When rhombohedral Au2BiCs5 in R-3m is calculated with PBE, the ΔE_f is -0.30 eV atom⁻¹.